Simulation summary

With LDA, we obtain for Y2SnTe4 (C2/m, #12) a θD^el of 184.4 K.
Calculations on Ca2C4N4Se3S (P1, #1) with MACE-MPA-0+D3(BJ) (machine-learned potential) yield a θD^el of 265.2 K.
Calculations on Zr3TiAu4Al4 (C2/m, #12) with PET-OMat-S (machine-learned potential) yield a θD^el of 296.8 K.
With PBEsol, we obtain for NbWAl (Imma, #74) a θD^el of 383.5 K.
Calculations on Pt2Cl5F3 (Cm, #8) with r2SCAN yield a θD^el of 231.9 K.
Calculations on PtGaSi (F-43m, #216) with PBEsol yield a θD^el of 206.4 K.
Calculations on CsRb3S2 (P-4m2, #115) with PBEsol yield a θD^el of 147.5 K.
With HISS, we obtain for LaPd2Si (R-3m, #166) a θD^el of 219.2 K.
With GFN1-xTB (tight binding), we obtain for MgZnGa4O8 (F-43m) a θD^el of 400.4 K.
With SevenNet-l3i5 (machine-learned potential), we obtain for NaLi2TaO4 (C2/m) a θD^el of 392.9 K.
Calculations on Ba4TeO3 (Pm-3m, #221) with PET-MAD-S 1.6 (machine-learned potential) yield a θD^el of 270.9 K.
With PBEsol, we obtain for Na2Ag2Al (Immm, #71) a θD^el of 208.1 K.